Simulation summary

[transition-state theory on rev-vdW-DF2//r2SCAN+rVV10 (no better than guessing on published processes)] clean Mo(110) versus β-Si3N4(0001) with surface densities of 6.0 nm⁻² OH and 6.0 nm⁻² NH, initial uptake of MoCl5 after the inhibitor ethanol (100 Pa; a full layer wherever it stays), precursor pressure of 10 Pa (remark: this method missed its lab check on sticking probabilities; first steps on ideal surfaces, not a film's selectivity; the slab has a lower form; this approach missed its lab check on selectivity; uptake on Mo(110) is rough; uptake on hydroxylated Si3N4 may be too high): log10 of the uptake rate on Mo(110) over that on hydroxylated Si3N4 (250 °C) = 6.5, log10 of the uptake rate on Mo(110) over that on hydroxylated Si3N4 (400 °C) = 6.0, log10 of the uptake rate on Mo(110) over that on hydroxylated Si3N4 (550 °C) = 5.7